First-principles data

Calculations on a Ga2AlAsSb2(11-20) slab [P3m1] (thickness t = 8.5 Å) with DFT (PBE) yield an ionization energy of 4.65 eV.

With PBE0@PBE, we obtain for a nanosheet of Sb8Te3S9 (remark: doubtful) an ionization energy of 6.03 eV.

With PW91, we obtain for the (100) surface of TiGeO4 [Cmmm] (9.6 Å film) an ionization energy of 7.52 eV.

With DFT (PBE), we obtain for a m-zirconia(001) slab (thickness t = 10.4 Å) an ionization energy of 7.01 eV.